Calculated properties

Crystal  Space group  Case  Theory  Calculated least direct gap [eV]
scandium orthoaluminate perovskite  Pnma  -  revPBE+D3  4.87
palladium monoselenide  P4<sub>2</sub>/mbc  based on the r2SCAN crystal structure  hybrid DFT (HSE06)  0.99